DFT results

## cubic TiFeIrIn in F-43m, (1 1 1) surface, top layer half a plane of Fe, then In and, on the other side, top layer half a plane of Fe, then Ti
r2SCAN results
mean surface energy: 1.76 J/m²
mean tensile surface stress averaged over directions: 1.6 N/m

## monoclinic ordered Hf0.75Ti0.25Si in Pm, (1 0 0) surface, top layer TiSi, then Si and, on the other side, top layer HfSi, then HfSi and Hf
r2SCAN results
mean surface energy: 1.94 J/m²
mean tensile surface stress averaged over directions: 1.0 N/m

## BiInTe2 in R3m, (01-12) surface, ending in Te over Bi, Te and In and, on the other side, ending in In over Te
r2SCAN+rVV10 results
mean surface energy: 0.40 J/m²
mean tensile surface stress averaged over directions: 0.2 N/m

## ZnAlPSe in R3m, (10-11) surface, ending in Se over Al and, on the other side, ending in Zn over P
r2SCAN results
mean surface energy: 1.03 J/m²
mean tensile surface stress averaged over directions: 0.3 N/m

## hexagonal SrGaSbO in P63mc, (10-11) surface, top layer O, then Sr and, on the other side, top layer Ga, then Sb
r2SCAN results
mean surface energy: 0.73 J/m²
mean tensile surface stress averaged over directions: -0.4 N/m

## monoclinic Cu2Ga2TeSe3 in C2, (1 1 -1) surface, top layer Cu, then GaSe2 and, on the other side, top layer CuGaTeSe, then GaSe2
r2SCAN results
mean surface energy: 0.39 J/m²
mean tensile surface stress averaged over directions: 0.5 N/m

## hexagonal dysprosium hexacyanocobaltate in P63/mmc, (0001) surface, top layer half a plane of Co, then 3 C
r2SCAN results
mean surface energy: 0.89 J/m²
filled surface states above valence top: 2.79 eV
empty surface states below conduction bottom: 1.69 eV
mean tensile surface stress averaged over directions: 0.2 N/m

## CoSn-type RhPb, (0001) surface, top layer 2 Pb, then Rh3Pb and, on the other side, top layer Rh3Pb, then 2 Pb
r2SCAN results
mean surface energy: 0.94 J/m²
mean tensile surface stress averaged over directions: 2.0 N/m

## La2Mn3Cu9P7 in P-6, (10-10) surface, ending in Cu over P and, on the other side, ending in MnP over Mn
r2SCAN results
mean surface energy: 1.12 J/m²
mean tensile surface stress averaged over directions: 0.7 N/m

## YScZnGa in F-43m, (111) surface, ending in Y over Ga and, on the other side, ending in Zn over Sc
r2SCAN results
mean surface energy: 1.36 J/m²
mean tensile surface stress averaged over directions: 1.5 N/m

## triclinic Rb2LiNbS4 in P-1, (0 0 1) surface, top layer Rb, then S
r2SCAN+rVV10 results
mean surface energy: 0.30 J/m²
mean tensile surface stress averaged over directions: 0.1 N/m

## tetragonal La2Ti3VO10 in I-4m2, (1 0 1) surface, top layer O, then La, O and VO and, on the other side, top layer La, then O
r2SCAN results
mean surface energy: 1.22 J/m²
mean tensile surface stress averaged over directions: 1.6 N/m